crystal  symmetry  method  result
LaCuMnSe3  P21/m  r2SCAN  band centre from the valence band top (filled shells, Mn 3d) -3.08 eV; electrons per atom (filled shells, Se 4p) 4.8; band centre from the valence band top (filled shells, Se 4p) -2.92 eV
CsTl(SH)2  I4/m  r2SCAN+rVV10  band centre from the valence band top (filled shells, H 1s) -4.40 eV; electrons per atom (filled shells, S 3p) 4.8; band centre from the valence band top (filled shells, S 3p) -1.66 eV
BiCrSe3  P21/m  r2SCAN+rVV10  band centre from the valence band top (filled shells, Se 4p) -3.10 eV
KCuNpCl6  P-31c  r2SCAN+U+rVV10  band centre from the valence band top (filled shells, Np 5f) -1.37 eV; electrons per atom (filled shells, Cl 3p) 5.4; band centre from the valence band top (filled shells, Cl 3p) -3.11 eV